| Compound | System | Functional | Remark | Depth of the projectile (at 52.9 fs) [Å] | Depth of the projectile (at 73 fs) [Å] | Depth of the projectile (at 90 fs) [Å] |
|---|---|---|---|---|---|---|
| self-standing graphene sheet | one impact of a neutral 25 eV Cl atom, incident along the normal, on a line that passes 1.10 Å from C at the top and 1.11 Å from C at the top, slab at 0 K, depths below the host's highest atom, negative above it | r2SCAN molecular dynamics | one trajectory, not a mean | -0.58 | -1.09 | -1.69 |